{"compound": "AlN(0001) with three NH2 and one NH3 per four surface Al atoms", "system": "bis(acetylacetonato)dioxomolybdenum adsorbed, surface cell area 1.00 nm², p = 10 Pa", "method": "transition-state theory on rev-vdW-DF2//r2SCAN+rVV10", "remark": "not checked against measurements; crowded by its periodic images; the polar slab has an unscreened field", "log₁₀ of the equilibrium fractional surface coverage of the undissociated molecule at 250 °C, reactions excluded": -7.3}
{"compound": "NH2/NH-terminated amorphous Si3N4 (4.3 NH2/nm², 4.3 NH/nm²)", "system": "tetrakis(dimethylamido)hafnium adsorbed on a full inhibitor layer of hexafluoroacetylacetone (enol) (bound by Hhfac + NH2* → C5HO2F6* + NH3; 1.7 per nm²), less one molecule per cell,, surface cell area 1.16 nm², p = 10 Pa", "method": "transition-state theory on HSE06-D3(BJ)//r2SCAN+rVV10", "remark": "not checked against measurements; one patch of a glass that a learned potential made; the slab has a lower form; with estimated vibrations", "log₁₀ of the equilibrium fractional surface coverage of the undissociated molecule at 250 °C, reactions excluded": -5.9}
{"compound": "methylated amorphous SiO2 (a model of SiOCH), with 2.8 Si-CH3 and 1.4 OH per nm²", "system": "1,3-dimethylimidazol-2-ylidene adsorbed, 1.45 nm² cell, gas at 10 Pa", "method": "transition-state theory on optB88-vdW//r2SCAN+rVV10", "remark": "not checked against measurements; one patch of a glass that a learned potential made; the slab may have a lower form", "log₁₀ of the equilibrium fractional surface coverage of the undissociated molecule at 250 °C, reactions excluded": -0.5}
{"compound": "clean copper (111) surface", "system": "bis(ethylcyclopentadienyl)ruthenium adsorbed on a full inhibitor layer of trichloro(propyl)silane (bound by Si(nPr)Cl3 → SiC3H7Cl2* + Cl*; 2.0 per nm²), surface cell area 1.48 nm², p = 10 Pa", "method": "transition-state theory on r2SCAN+rVV10", "remark": "not checked against measurements; with estimated vibrations", "log₁₀ of the equilibrium fractional surface coverage of the undissociated molecule at 250 °C, reactions excluded": -7.0}
{"compound": "clean tungsten (110) surface", "system": "(tert-butylimido)tris(dimethylamido)tantalum adsorbed on a full inhibitor layer of butanethiol (bound by BuSH → C4H9* + S* + ½ H2; 2.7 per nm²), less one molecule per cell,, surface cell area 1.48 nm², p = 10 Pa", "method": "transition-state theory on optB88-vdW//r2SCAN+rVV10", "remark": "not checked against measurements; the inhibitors move aside, over an unknown barrier; with estimated vibrations", "log₁₀ of the equilibrium fractional surface coverage of the undissociated molecule at 250 °C, reactions excluded": -9.6}
{"compound": "a-TiO2 (4.1 OH/nm²)", "system": "MoO2Cl2 adsorbed on a full inhibitor layer of trimethoxy(propyl)silane (bound by Si(nPr)(OMe)3 + H* → SiC5H13O2* + CH4O; 2.0 per nm²), surface cell area 1.46 nm², p = 10 Pa", "method": "transition-state theory on rev-vdW-DF2//r2SCAN+rVV10", "remark": "not checked against measurements; one patch of a glass that a learned potential made; with estimated vibrations", "log₁₀ of the equilibrium fractional surface coverage of the undissociated molecule at 400 °C, reactions excluded": -5.2}
{"compound": "clean molybdenum (110) surface", "system": "Mo(CO)6 adsorbed on a full inhibitor layer of ethanol (bound by EtOH → C2H5O* + ½ H2; 5.9 per nm²), less one molecule per cell,, surface cell area 1.54 nm², p = 10 Pa", "method": "transition-state theory on optB88-vdW//r2SCAN+rVV10", "remark": "not checked against measurements; the adsorbed molecule has taken so much charge that it has all but reacted; the inhibitors move aside, over an unknown barrier; the reference layer relaxed to a lower form; with estimated vibrations", "log₁₀ of the equilibrium fractional surface coverage of the undissociated molecule at 250 °C, reactions excluded": 0.0}
{"compound": "bare Ru(0001)", "system": "HfCl4 adsorbed on a full inhibitor layer of (dimethylamino)trimethylsilane (bound by SiMe3(NMe2) → SiC5H14N* + ½ H2; 1.9 per nm²), less one molecule per cell,, 1.57 nm² cell, gas at 10 Pa", "method": "transition-state theory on rev-vdW-DF2//r2SCAN+rVV10", "remark": "not checked against measurements; with estimated vibrations", "log₁₀ of the equilibrium fractional surface coverage of the undissociated molecule at 250 °C, reactions excluded": 0.0}
{"compound": "pristine TiN(100)", "system": "benzenethiol adsorbed, surface cell area 1.16 nm², p = 10 Pa", "method": "transition-state theory on optB88-vdW//r2SCAN+rVV10", "remark": "not checked against measurements", "log₁₀ of the equilibrium fractional surface coverage of the undissociated molecule at 250 °C, reactions excluded": -2.6}
{"compound": "bare amorphous HfO2", "system": "MoCl5 adsorbed on a full inhibitor layer of aniline (bound by aniline → C6H6N* + H*; 1.7 per nm²), less one molecule per cell,, 1.19 nm² cell, gas at 10 Pa", "method": "transition-state theory on optB88-vdW//r2SCAN+rVV10", "remark": "not checked against measurements; one patch of a glass that a learned potential made; the reference layer relaxed to a lower form; with estimated vibrations", "log₁₀ of the equilibrium fractional surface coverage of the undissociated molecule at 400 °C, reactions excluded": 0.0}
{"compound": "a-Al2O3 (7.2 OH/nm²)", "system": "bis(cyclopentadienyl)dihydridomolybdenum adsorbed, surface cell area 1.11 nm², p = 10 Pa", "method": "transition-state theory on optB88-vdW//r2SCAN+rVV10", "remark": "not checked against measurements; one patch of a glass that a learned potential made; the slab has a lower form", "log₁₀ of the equilibrium fractional surface coverage of the undissociated molecule at 250 °C, reactions excluded": -2.2}
{"compound": "4H-SiC(0001), with one OH on each top Si atom", "system": "butanethiol adsorbed, 0.98 nm² cell, gas at 10 Pa", "method": "transition-state theory on optB88-vdW//r2SCAN+rVV10", "remark": "not checked against measurements; on the hexagonally stacked one of this polytype's two terraces", "log₁₀ of the equilibrium fractional surface coverage of the undissociated molecule at 250 °C, reactions excluded": -7.7}
{"compound": "amorphous WO3 with 4.1 OH per nm² (a model of tungsten's native oxide)", "system": "MoO2Cl2 adsorbed, 1.46 nm² cell, gas at 10 Pa", "method": "transition-state theory on HSE06-D3(BJ)//r2SCAN+rVV10", "remark": "not checked against measurements; one patch of a glass that a learned potential made", "log₁₀ of the equilibrium fractional surface coverage of the undissociated molecule at 250 °C, reactions excluded": -5.4}
{"compound": "bare C54-phase TiSi2(001)", "system": "MoO2Cl2 adsorbed on a full inhibitor layer of acetylacetone (enol) (bound by Hacac → C5H7O2* + H*; 2.6 per nm²), surface cell area 1.57 nm², p = 10 Pa", "method": "transition-state theory on r2SCAN+rVV10", "remark": "not checked against measurements; the adsorbed precursor is ionized, so this holds only at about one per cell; the slab has a lower form; with estimated vibrations", "log₁₀ of the equilibrium fractional surface coverage of the undissociated molecule at 400 °C, reactions excluded": -5.4}
{"compound": "hydroxylated (-111) surface of monoclinic ZrO2, with 4.5 bridging OH groups per nm²", "system": "tricarbonyl(trimethylenemethane)ruthenium adsorbed on a full inhibitor layer of butylphosphonic acid (bound by BuPO3H2 + OH* → PC4H10O3* + H2O; 4.5 per nm²), surface cell area 1.33 nm², p = 10 Pa", "method": "transition-state theory on rev-vdW-DF2//r2SCAN+rVV10", "remark": "not checked against measurements; the reference layer relaxed to a lower form; with estimated vibrations", "log₁₀ of the equilibrium fractional surface coverage of the undissociated molecule at 250 °C, reactions excluded": -9.6}
{"compound": "amorphous MoO3 with 4.1 OH per nm² (a model of molybdenum's native oxide)", "system": "HfCl4 adsorbed on a full inhibitor layer of 3-hexyne (bound by hexyne + H* → C6H11*; 2.7 per nm²), 1.46 nm² cell, gas at 10 Pa", "method": "transition-state theory on optB88-vdW//r2SCAN+rVV10", "remark": "not checked against measurements; one patch of a glass that a learned potential made; with estimated vibrations", "log₁₀ of the equilibrium fractional surface coverage of the undissociated molecule at 250 °C, reactions excluded": -3.7}